{"formula": "SnPtMo2S8", "sg": "No. 187", "xc": "GFN1-xTB (tight binding)", "remark": "doubtful: it relaxed to a cell whose proportions differ from the given one's by over 8%", "mean atomic volume [Å^3/atom]": 17.2}
{"formula": "MgZnAsI", "sg": "No. 166", "xc": "PET-OMat-S+D3(BJ) (machine-learned potential)", "remark": "without LO-TO splitting", "highest-frequency Γ mode without LO–TO splitting [cm-1]": 288}
{"formula": "LiRhPdZn", "sg": "No. 216", "xc": "SCAN+rVV10", "E_f [eV atom⁻¹]": -0.38}
{"formula": "Ti2PtNiGe2", "sg": "No. 160", "case": "[0001] axis strained uniaxially by -1%", "xc": "LDA (VWN)", "calculated E_g^dir [eV]": 1.204}